Simulation summary

compound & symmetry & case & method & result \\
\hline
ordered Ge0.3Si0.7 & R3m & (0001) in-plane biaxial strain of +0.75% & AM05 & E(ε) − E(0) 1.454 meV atom⁻¹; average of the two in-plane principal stresses (tension taken as positive) 1.486 GPa \\
zinc-blende CdTe & F-43m & +3% [001] uniaxial strain & PET-OMat-S (machine-learned potential) & E(ε) − E(0) 2.393 meV atom⁻¹; uniaxial stress (tension positive) 0.726 GPa \\
Rh2O3(II)-type In2O3 & - & (010)-plane biaxial strain: +3%, cell clamped out of plane & r2SCAN meta-GGA & E(ε) − E(0) 26.38 meV atom⁻¹; average of the two in-plane principal stresses (tension taken as positive) 10.60 GPa \\
Cs3RbTe2 & P-4m2 & +1.5% biaxial strain in the (001) plane & vdW-DF3-opt1 & E(ε) − E(0) 1.426 meV atom⁻¹; average of the two in-plane principal stresses (tension taken as positive) 0.280 GPa \\
La2O2Se & I4/mmm & (001) in-plane biaxial strain of +1% & r2SCAN meta-GGA & E(ε) − E(0) 2.157 meV atom⁻¹; average of the two in-plane principal stresses (tension taken as positive) 1.769 GPa \\
ZrIn3 & I4/mmm & +1.2% biaxial strain in the (001) plane & PET-MAD-S 1.6 (machine-learned potential) & E(ε) − E(0) 3.386 meV atom⁻¹; average of the two in-plane principal stresses (tension taken as positive) 2.016 GPa \\
ordered Cs0.4Li0.6At & C2/m & (100) in-plane biaxial strain of +3.6% & PET-MAD-S 1.6 (machine-learned potential) & E(ε) − E(0) 4.125 meV atom⁻¹; average of the two in-plane principal stresses (tension taken as positive) 0.331 GPa \\
rhombohedral TiBaO3 & - & (0001)-plane biaxial strain: +2.4%, cell clamped out of plane & DFT (PBEsol) & E(ε) − E(0) 14.32 meV atom⁻¹; average of the two in-plane principal stresses (tension taken as positive) 6.989 GPa \\
Mg3CdTeS3 & R3m & -1% uniaxial strain along [11-20] & DFT (PBEsol) & E(ε) − E(0) 0.363 meV atom⁻¹; uniaxial stress (tension positive) -0.459 GPa \\
ZnPdLa2As2O2 & P-4m2 & (110) in-plane biaxial strain of +1.6% & MACE-MPA-0 (machine-learned potential) & E(ε) − E(0) 3.880 meV atom⁻¹; average of the two in-plane principal stresses (tension taken as positive) 2.062 GPa \\
alpha-Al4SiC4 & - & (0001) in-plane biaxial strain of -1.5% & PET-OMAD-S (machine-learned potential) & E(ε) − E(0) 7.393 meV atom⁻¹; average of the two in-plane principal stresses (tension taken as positive) -7.269 GPa \\
intermetallic CaZrIr2 & P4/mmm & (001) in-plane biaxial strain of -1.5% & r2SCAN+SOC & E(ε) − E(0) 7.404 meV atom⁻¹; average of the two in-plane principal stresses (tension taken as positive) -3.933 GPa \\